crystal & symmetry & system & theory & remark & result \\
\hline
orthorhombic TaNbCrN3 & Imm2 & - & MS2 & - & density of states within about 0.2 eV of the Fermi level 0.347 states/eV per atom; spin polarisation near the Fermi level 15.22 %; largest spin moment on one atom 2.503 μB \\
orthorhombic ZrHfSi2 & Pmmn & - & revPBE & - & density of states within about 0.2 eV of the Fermi level 0.417 states/eV per atom \\
orthorhombic PtNiSi2 & Pmn2_1 & -1.2% biaxial strain in the (010) plane & PBEsol & - & density of states within about 0.2 eV of the Fermi level 0.283 states/eV per atom \\
monoclinic AgSbPCl & Pm & at 1.5 GPa & MS2 & - & density of states within about 0.2 eV of the Fermi level 0.175 states/eV per atom \\
tetragonal Si3C2Ge & I-4m2 & - & revPBE & - & density of states within about 0.2 eV of the Fermi level 0.196 states/eV per atom \\
CrSi & P213 & - & PBEsol & - & density of states within about 0.2 eV of the Fermi level 1.053 states/eV per atom \\
cubic indium monosulfide & Fm-3m & - & r2SCAN & - & density of states within about 0.2 eV of the Fermi level 0.469 states/eV per atom \\
orthorhombic GaBAsSb & Pmm2 & - & rSCAN & doubtful & density of states within about 0.2 eV of the Fermi level 0.035 states/eV per atom \\